Simulation summary

Cu (Fm-3m), In migration by the vacancy mechanism, path: the lowest for long-range travel, on Cu's site, paired with a vacancy of Cu by PBEsol (remark: this method missed its lab check) -> lowest principal component of the activation elastic dipole tensor, transition state minus the orientation average of the ground state (positive if the crystal expands) -1.2 eV, ΔP$_2$ (ΔP$_1$ ≤ ΔP$_2$ ≤ ΔP$_3$), principal values of the saddle-point elastic dipole minus the orientation-averaged ground-state dipole, positive = expansive 0.5 eV, largest principal value of the saddle-point elastic dipole tensor relative to the orientationally averaged ground-state dipole tensor (positive for lattice expansion) 6.1 eV
gas-phase ligand-exchange reaction GeH$_4$ + Al(CH$_3$)$_3$ → GeH$_3$CH$_3$ + AlH(CH$_3$)$_2$ by transition-state theory with Eckart tunneling on r2SCAN-D4//ωB97X-D3(BJ) (remark: not checked against measurements) -> log10 k at 100 °C (high-pressure limit, k in cm³ molecule⁻¹ s⁻¹) -28.2, log10 k at 200 °C (high-pressure limit, k in cm³ molecule⁻¹ s⁻¹) -25.1, log10 k at 300 °C (high-pressure limit, k in cm³ molecule⁻¹ s⁻¹) -23.0, log10 k at 400 °C (high-pressure limit, k in cm³ molecule⁻¹ s⁻¹) -21.5
atomic Cl adlayer on Ni(111), 0.85 nm² cell by rev-vdW-DF2 -> Φ at 9.4 adsorbates per nm² 5.65 eV, average QTAIM (Bader) charge per adsorbate at 9.4 nm⁻² -0.42 e, Φ at 10.6 adsorbates per nm² 6.02 eV, average QTAIM (Bader) charge per adsorbate at 10.6 nm⁻² -0.39 e, Φ at 13.0 adsorbates per nm² 6.38 eV, average QTAIM (Bader) charge per adsorbate at 13.0 nm⁻² -0.33 e
amorphous Ga2O3, O atom (bonded to 4 Ga; to 3 Ga without the defect; 3.77 Å from the defect) at an O vacancy holding one H (charge -1; as H on metal; the missing O was bonded to 4 Ga; nearest metals Ga at 1.2 Å, Ga at 1.5 Å, Ga at 3.2 Å, Ga at 3.4 Å and Ga at 3.4 Å) by r2SCAN (remark: such values missed their lab check; a learned potential made the glass; metals trap two of the electrons, and in HSE06 such forms are almost never as stable as charge +1) -> oxygen-17 quadrupolar coupling C_Q 2.75 MHz, asymmetry parameter η of the electric field gradient tensor 0.23
wurtzite GaN (P63mc), Ti on Ga's site, charge +1 by r2SCAN -> on-site force constant of Ti along the softest direction 25.2 eV/Å², Ti self-force constant in the principal direction of intermediate stiffness 28.1 eV/Å², Ti self-force constant along the stiffest principal axis 28.1 eV/Å²
hydroxyl-terminated bixbyite In$_2$O$_3$(111) with 3.4 bridging OH groups per square nanometer, N atom (in C6H18HfN3; bonded to 2 C and Hf; accepting an H bond from O; one of 3 alike) of the adsorbed product of the step O-H* + Hf(NMe2)4 → O-Hf(NMe2)3* + HNMe2, coverage 0.56 per nm² by r2SCAN ΔSCF on r2SCAN+rVV10 geometries (remark: its lab check passed, but had no case like this; the product may have lower forms) -> N 1s XPS peak position on a binding-energy scale zeroed at the adsorbate-free surface's vacuum level and calibrated with one measured line 401.81 eV
formation of Mo* and I* from MoI* on the Mo(110) surface with Si preadsorbed at an areal density of 14.3 nm⁻², 1.12 nm² cell by rev-vdW-DF2 (remark: this method missed its lab check on clean surfaces' barriers; the surface itself rearranges; the layer rearranges into a higher form than its reference, and a lower one may exist; the top lies below the separated reactants or products) -> activation energy of the reverse reaction from the separately adsorbed products -0.12 eV, ΔE$_{TS}$ relative to the clean surface (gas-phase reference for both) 0.02 eV
amorphous InGaZnO$_4$, Ga atom (with a share of the trapped electrons; neighbours O at 1.85, 1.90 and 1.93 Å; nearest metal In at 2.91 Å; 3.12 Å from the defect) at an O vacancy holding one H (charge -1; as H on metal; the missing O was bonded to 2 In and 1 Ga; nearest metals In at 1.9 Å, In at 2.5 Å, Ga at 3.1 Å, Ga at 3.7 Å and Ga at 3.8 Å) by HSE06 ΔSCF on r2SCAN geometries (remark: not checked against measurements; a learned potential made the glass; it may ionize in a larger cell; metals trap two of the electrons, and in HSE06 such forms are almost never as stable as charge +1; without the cell's charged background, about 0.2 eV higher per unit of positive charge) -> ΔE$_B$(Ga 2p) with respect to the pristine-film Ga average -1.24 eV
rupture of the Si–N linkage of Si(NHSiH$_3$)(NH$_2$)$_2$–NH$_2$ (a molecular model of silicon nitride) on reaction with the F⁻ ion in water, 3 further explicit waters, etchant at 1 mol/L, associative path by ωB97M-V/SMD//B3LYP-D4 (remark: this method missed its lab check) -> Gibbs free energy of the reactant complex relative to the separated reactants at 25 °C 25.7 kJ mol⁻¹, free energy of the Si–F bond-forming transition state TS1 relative to the isolated reactants at 25 °C 69.9 kJ mol⁻¹, free-energy difference at 25 °C (first intermediate, an adduct, minus separated reactants) 44.2 kJ mol⁻¹, G(TS2) − G(separated reactants) for H transfer at 25 °C 50.4 kJ mol⁻¹, ΔG of the second intermediate vs. separated reactants (adduct, 25 °C) 36.1 kJ mol⁻¹, ΔG(separated reactants → Si-N cleavage TS3) at 25 °C 55.5 kJ mol⁻¹
Si(100)-(2×1), with one OH and one H on each dimer, and every OH on the same side of the row, Hf atom (in C9H24HfN3; bonded to 3 N, and to O of the surface) of the adsorbed product of the step O-H* + Hf(NEtMe)4 → O-Hf(NEtMe)3* + HNEtMe, coverage 0.85 per nm² by r2SCAN on r2SCAN+rVV10 geometries (remark: the product may have lower forms) -> Q$_{Bader}$ of Hf (ground state) 2.38 e
amorphous In-Ga-Zn-O (In:Ga:Zn = 5:1:3), metal with a share of the trapped electrons at an O vacancy (charge 0) by r2SCAN (remark: such values missed their lab check, which had only other elements; a learned potential made the glass; some sites may ionize in a larger cell; some sites aren't minima in HSE06) -> average absolute ¹¹⁵In quadrupole coupling constant C_Q over 16 sites occupied by In 211 MHz, min abs(C_Q) for ¹¹⁵In over 16 sites where that atom is In 88 MHz, magnitude of the ¹¹⁵In NQCC C_Q, highest of 16 In-occupied sites 373 MHz, 1σ scatter of absolute ¹¹⁵In C_Q values over 16 sites occupied by In 80 MHz, 4-site mean of the magnitude of C_Q = eQV_zz/h for In-115 bound to 3 O 263 MHz, 6-site mean of the magnitude of C_Q = eQV_zz/h for In-115 bound to 4 O 213 MHz
bond scission of adsorbed CH$_3$C(C)CH$_2$ that gives CH$_3$C(C)CH* and H* on ruthenium (10$\bar{1}$5) by rev-vdW-DF2 -> transition-state C–H bond length for the bond being broken 1.60 Å, imaginary frequency of the transition state (magnitude, rigid slab) 849 1/cm, q$_{ads}$(TS), net Bader charge -0.77 e, zero-point energy contribution to the forward activation barrier -0.10 eV
hydroxylated (101) surface of α-cristobalite SiO$_2$, 4.9 OH nm⁻², all single silanols, reaction O-Hf(NEtMe)3* + NH3 → O-Hf(NH2)(NEtMe)2* + HNEtMe (co-reactant's ligand exchange; following O-H* + Hf(NEtMe)4 → O-Hf(NEtMe)3* + HNEtMe; the grafted Hf is bonded to one O and one OH of the surface), 1.63 nm² cell by HSE06-D3(BJ)//r2SCAN+rVV10 (remark: not checked against measurements) -> E$_{ads}$ before reaction (negative = bound) -0.76 eV, reaction energy at the most stable site found, from separated reactants to separated products -0.09 eV
bare Pt(111) surface, one impact of a neutral 6.8 eV Xe atom, incident at 30° from the normal, on a line that passes 1.00 Å from Pt at the top and 1.90 Å from Pt at the top, slab at 0 K, depths below the host's highest atom, negative above it by r2SCAN molecular dynamics (remark: one trajectory, not a mean) -> potential energy change at 118.4 fs 3.21 eV, potential energy change at 160.4 fs 2.91 eV, potential energy change at 196.4 fs 2.84 eV, potential energy change at 232.4 fs 2.72 eV, potential energy change at 304.4 fs 2.26 eV, potential energy change at 340.4 fs 1.59 eV
tetragonal (P42/nmc) phase of HfO$_2$ doped with La on 6.25% of cation sites, with 1.56% of the O sites vacant for charge compensation, stress-free, one quasi-random Hf30La2O63 cell by r2SCAN (remark: the same calculation in r2SCAN+rVV10 missed its lab check; the tetragonal cell is distorted, and is tetragonal only on average) -> energy above the polar orthorhombic phase (Pca2_1) 33.5 meV per formula unit
amorphous In-Ga-Zn-O (In:Ga:Zn = 1:1:2), Zn atom (bonded to 3 O; to 4 O without the defect; 1.74 Å from the defect) at an O vacancy (charge 0; the missing O was bonded to 1 Ga and 3 Zn; nearest metals Ga at 1.4 Å, Zn at 1.7 Å, Zn at 2.0 Å, Zn at 2.2 Å and In at 2.9 Å) by HSE06 on r2SCAN geometries (remark: such values missed their lab check; a learned potential made the glass) -> QCC C_Q for Zn-67 6.3 MHz
dissociation of aqueous [Sc(OH)$_3$(H$_2$O)$_3$] into H⁺ and [Sc(OH)$_4$(H$_2$O)$_2$]⁻ by DLPNO-CCSD(T)/CBS//B3LYP-D4 plus ωB97M-V/SMD solvation with no outer waters and a literature proton hydration energy (remark: the same calculation in ωB97M-V/SMD missed its lab check; the method's mean absolute error on like measurements is 4.4 log units) -> pK_a at 25 °C 15.1
Sn-substituted perovskite SrTiO$_3$ (2 Sn on Ti sites per 8 formula units), one quasi-random cell, stress-free, space group Cc, pseudocubic axes a ≤ b ≤ c by PBEsol (remark: not checked against measurements) -> lattice parameter a 3.928 Å, unit-cell edge length b 3.932 Å, unit cell parameter c 3.932 Å, volume per f.u. 60.73 Å³, mean metal–anion–metal bridging angle between octahedra 166.8 °, maximum angular distortion of the unit cell from 90° 0.3 °
substitutional P (on Si) at the (113) twin interface in Strukturbericht C54 TiSi$_2$, 2.79 solute atoms per nm², with a the shortest axis and c the longest by r2SCAN -> nearest-neighbour P–Ti spacing (minimum) 2.40 Å, nearest-neighbour P–Si spacing (minimum) 2.43 Å, Bader charge on the phosphorus solute -1.46 e, expansion normal to the boundary relative to the clean boundary 0.00 Å
gaseous AlEt2Cl⁻, doublet, anion of: chlorodiethylaluminium by ωB97X-D3(BJ) -> center-to-ligand Al-C separation 2.005 Å, Al–Cl distance 2.247 Å, carbon–aluminum–carbon angle 111 °, angle C-Al-Cl 106 °
gas-phase dissociative attachment (e + RuO(OH)$_2$ → OH⁻ + RuO(OH)) by ωB97M-V//ωB97X-D3(BJ) (remark: not checked against measurements; a ground state's spin is unsure) -> thermodynamic threshold (T = 0 K) 1.57 eV
the aqueous cleavage of the Si-O bond of Si(OSiH3)(OH)2-OSiH3 (a cluster model of SiO2) by OH⁻, 3 further explicit waters, etchant at 1 mol/L, associative path by LC-ωPBE-D3(BJ)/SMD//B3LYP-D4 (remark: this method missed its lab check) -> Gibbs free energy of the reactant complex relative to the separated reactants at 25 °C -9.5 kJ mol⁻¹, Gibbs free energy of the first transition state (Si-O bond formation and H transfer) relative to the separated reactants at 25 °C 48.9 kJ mol⁻¹, Gibbs free energy of the intermediate (adduct) relative to the separated reactants at 25 °C 7.7 kJ mol⁻¹, ΔG(isolated reactants → transition state 2) for cleavage of the Si–O bond at 25 °C 35.1 kJ mol⁻¹, product-complex free energy at 25 °C, referenced to the free reactants -9.1 kJ mol⁻¹
GaEt3 adsorbed on AlN(0001), with NH2 on three in four of the top Al atoms and NH3 on the rest, coverage 1.00 per nm², intact by r2SCAN+rVV10 (remark: the slab has an unscreened polarization field) -> deformation energy of the substrate 0.22 eV, ΔE$_{def}$ of the adsorbate 0.40 eV, adsorbate-slab interaction energy, excluding deformation energies -1.52 eV, nonlocal correlation contribution to the adsorption energy (dispersion) -0.55 eV
gas-phase reaction Rh(Me-amd)(C2H4)2 → Rh(C2H4)2 + Me-amd, Me-amd: N,N'-dimethylacetamidinato by ωB97M(2)//PBE0-D3(BJ) (remark: not checked against measurements; far from the other functionals) -> BDE_298 351.4 kJ mol⁻¹
polar dissociation of an isolated TiCl$_3$(NH$_2$) molecule to TiCl$_3$⁺ and NH$_2$⁻ by electron impact by ωB97M-V//ωB97X-D3(BJ) (remark: not checked against measurements) -> thermodynamic threshold (T = 0 K) 11.71 eV
reaction of [Sb(OH)$_4$]⁻ with HF in water to give [SbF(OH)$_3$]⁻ and H$_2$O by ωB97M-V/SMD//B3LYP-D4 with 12 explicit outer waters (remark: not checked against measurements, and ωB97M-V/SMD's mean absolute error on binding constants is 1.8 log units) -> log K at 25 °C 9.6, ΔG° of reaction at 25 °C -54.9 kJ mol⁻¹
(0001) surface of β-Si$_3$N$_4$ bearing 6.0 NH$_2$ and 6.0 NH per square nanometer, loss peak (mostly the scissor of NH2 bonded to Si) in the infrared difference spectrum (after less before, reacting groups only, field normal to the surface, 20 cm-1 line width) of the step N-H* + SiH3(NiPr2) → N-SiH3* + HNiPr2, 1.5 nm² cell by r2SCAN+rVV10 (remark: not checked against measurements; the product may have lower forms) -> per-cell reduction in infrared intensity I$_{IR}$, from peak height as a single-line equivalent 35 km/mol
amorphous HfO$_2$ with 6.7 OH/nm², inhibitor layer of benzaldehyde (bound by benzaldehyde → benzaldehyde*), 1.19 nm² cell by ωB97M-V//r2SCAN+rVV10 (remark: r2SCAN+rVV10 missed its lab check on layers' densities and losses; one more molecule would fit; one patch of a glass that a learned potential made; this layer may not form) -> saturation coverage, until sites run out or further molecules gain over 0.5 eV less than the first 0.8 molecules per nm²
CHCHCCCH on Co/Si-terminated CoSi(100) with 16.2 preadsorbed Si atoms per nm², 1.17 nm² cell by rev-vdW-DF2 (remark: the surface itself rearranges; the layer rearranges into a lower form than its reference; an adsorbed state may be short-lived; the layer is metastable) -> q$_{Bader}$(ads) -2.01 e, adsorbate-induced work function change -0.07 eV, highest harmonic vibrational frequency of the adsorbate 3062 1/cm
reaction iPr-amd* → CH3CH(CH3)NCCH3* + CH3CH(CH3)N* on Si-terminated CoSi2(111), iPr-amd: N,N'-diisopropylacetamidinate by rev-vdW-DF2 -> transition-state C–N bond length for the bond being broken 1.86 Å, imaginary frequency of the transition state (magnitude, rigid slab) 290 1/cm, q$_{ads}$(TS), net Bader charge -1.64 e, zero-point energy contribution to the forward activation barrier -0.10 eV
gaseous InCl2(dmae), name: dichloro(2-dimethylaminoethoxo)indium by binary-encounter-Bethe (BEB) theory on Hartree-Fock orbitals with an ωB97M-V threshold (remark: not checked against measurements) -> 70 eV total electron ionisation (EI) cross-section 22.3 Å², 100 eV total electron ionisation (EI) cross-section 22.1 Å², 200 eV total electron ionisation (EI) cross-section 18.1 Å², 500 eV total electron ionisation (EI) cross-section 10.9 Å², 1000 eV total electron ionisation (EI) cross-section 6.69 Å²
α-calcium fluoride, Na substituting for Ca (NaCa), charge -1 by r2SCAN -> mean QTAIM charge q(F) of 8 atoms 2.4 Å from the centre of the defect -0.84 e, mean QTAIM charge q(Ca) of 7 atoms 3.8 Å from the centre of the defect 1.69 e